Calculations on PtCu5Zn4 (space group C2/m) with DFT (r2SCAN) yield a ⟨V_Bader⟩(Pt) of 18.8 Å3, a ⟨V_Bader⟩(Cu) of 12.2 Å3 and a ⟨V_Bader⟩(Zn) of 11.8 Å3. With DFT (r2SCAN), we obtain for KC4O2F2 (space group #13) a ⟨V_Bader⟩(K) of 20.3 Å3, a ⟨V_Bader⟩(C) of 7.5 Å3, a ⟨V_Bader⟩(O) of 18.7 Å3 and a ⟨V_Bader⟩(F) of 15.9 Å3.